Simulation summary

formula	space group	case	observed	method	remark	result
CrLiO2	C2/m, monoclinic	-	-	rSCAN	doubtful	me* 1.87 m_e
AgGeLa3S7	P63, hexagonal	(0001) biaxial strain, ε = -1%	unstrained AgGeLa3S7 (hexagonal, P63): band gap 2.5 eV	HSE06@PBE	-	calculated direct band gap 3.465 eV
AuBaBi	P63/mmc, hexagonal	-	-	MACE-MPA-0 (machine-learned potential)	-	bulk modulus B0 36 GPa
CdSe2Si	P-6m2, hexagonal	-3% uniaxial deformation along [0001]	-	rev-vdW-DF2	-	density of states within about 0.2 eV of the Fermi energy 0.260 states/eV per atom; total energy per atom referenced to zero strain 4.618 meV/atom; stress along the uniaxial loading direction (positive for tension) -1.703 GPa
ferroelectric LiTaO3	R3c	-	-	PBEsol	without LO-TO splitting	top zone-centre optical mode 906 cm^-1
Hf4Se10Zr	P-3m1, trigonal	-2.4% equibiaxial strain in (0001), other strain components zero	-	rev-vdW-DF2	-	calculated E_gap 0.00 eV
Ba3HfO9Ti2	P4mm, tetragonal	-	-	PBEsol+U	-	me* 0.68 m_e
GeSi	Pmma, orthorhombic	-	-	PBE	-	atomic volume 22.1 Å³/atom